DFT results

[r²SCAN] I2 La2 Tl1 (R-3m, No. 166): crystallographic density D_x = 6.00 g/cm3, energy relative to competing phases = 32 meV per atom, cohesion energy = 3.70 eV atom⁻¹, electronic DOS g(E_F) = 0.49 per eV per atom